First-principles data

Sr$_2$Hf$_3$O$_8$ [C2/m, no. 12]
functional: r2SCAN
orientationally averaged effective hole mass (harmonic average): 2.610 m_e
max. Γ phonon freq. (computed cell): 662.2 cm-1

MgZn3Si4As8 [P1]
functional: PBEsol
orientationally averaged effective hole mass (harmonic average): 0.201 m_e
isotropic shear modulus μ (Hill approximation): 37.94 GPa
Hill-averaged Young's modulus: 96.65 GPa
max. Γ phonon freq. (computed cell): 406.0 cm-1
mixing energy relative to MgSiAs$_2$ and ZnSiAs$_2$ in the Pna21 structure: 7.326 meV/atom
Hill-averaged Poisson ratio: 0.274

Y$_2$ScInN$_4$ [Pmmm, no. 47]
functional: AK13
orientationally averaged effective hole mass (harmonic average): 0.448 m_e

Mg$_2$CdZnS$_4$ [I$\bar{4}$2m, no. 121]
functional: PBEsol
orientationally averaged effective hole mass (harmonic average): 0.484 m_e

Sr$_2$MgSbAs [Cmc2$_1$, no. 36]
functional: PBEsol
orientationally averaged effective hole mass (harmonic average): 0.386 m_e
isotropic shear modulus μ (Hill approximation): 23.93 GPa
Hill-averaged Young's modulus: 59.61 GPa
max. Γ phonon freq. (computed cell): 256.3 cm-1
mixing energy relative to Sr$_2$MgSb$_2$ and Sr$_2$MgAs$_2$ in the Cmc21 structure: -4.760 meV/atom
Hill-averaged Poisson ratio: 0.245

Li4Te3S [P1]
functional: PBEsol
orientationally averaged effective hole mass (harmonic average): 0.584 m_e
isotropic shear modulus μ (Hill approximation): 11.15 GPa
Hill-averaged Young's modulus: 29.37 GPa
max. Γ phonon freq. (computed cell): 365.6 cm-1
mixing energy relative to LiS and LiTe in the P$\bar{1}$ structure: 24.89 meV/atom
Hill-averaged Poisson ratio: 0.317

AgCuScAlS4 [I-4]
functional: PBEsol
orientationally averaged effective hole mass (harmonic average): 1.223 m_e
isotropic shear modulus μ (Hill approximation): 14.06 GPa
Hill-averaged Young's modulus: 39.79 GPa
max. Γ phonon freq. (computed cell): 418.9 cm-1
mixing energy relative to AgCuAl$_2$S$_4$ and AgCuSc$_2$S$_4$ in the I$\bar{4}$2m structure: -6.441 meV/atom
Hill-averaged Poisson ratio: 0.415

InAsO$_3$ [R3m, no. 160]
functional: TASK
orientationally averaged effective hole mass (harmonic average): 2.339 m_e

LiBaAlBi$_2$ [I$\bar{4}$m2, no. 119]
functional: r2SCAN+D3(BJ)
remark: doubtful: the gap is so narrow that the bands may be inverted
orientationally averaged effective hole mass (harmonic average): 0.052 m_e

Tl$_2$AgBiCl$_6$ [Fm$\bar{3}$m, no. 225]
functional: LDA
orientationally averaged effective hole mass (harmonic average): 0.397 m_e

Na$_2$HOCl [P2$_1$/m, no. 11]
functional: PBEsol
remark: doubtful
orientationally averaged effective hole mass (harmonic average): 2.047 m_e

Ba$_2$Ta$_2$O$_7$ [C2/m, no. 12]
functional: PBEsol
remark: doubtful
orientationally averaged effective hole mass (harmonic average): 1.645 m_e